Calculated properties

crystal; system; theory; remark; final-state component of the Si 2p CLS vs. the same atom in the defect-free cell [eV]
amorphous Al2O3/amorphous SiO2 heterostructure; "Si atom (bonded to 4 O at 1.60 to 1.64 Å; 3.1 Å from the defect's centre; 4.9 Å into the amorphous SiO2 from the interface) at an O vacancy (charge +2; 3.1 Å into the amorphous SiO2 from the interface) in a stack"; PBEsol ΔSCF on HSE06 geometries; "atoms' shifts narrowly missed their lab check; one small model of the interface; atoms move off their sites; the frozen core made Si's shifts 12% too large in test molecules"; -0.03